Calculated properties

We ran r2SCAN+rVV10 with HSE06 band edges on a GaAs (110) (F$\bar{4}$3m)/Te$_3$SeO$_8$ (001) (P$\bar{1}$) heterostructure and found that its VBO (GaAs relative to Te$_3$SeO$_8$) is 2.02 eV and its CBO (GaAs relative to Te$_3$SeO$_8$) is -0.60 eV.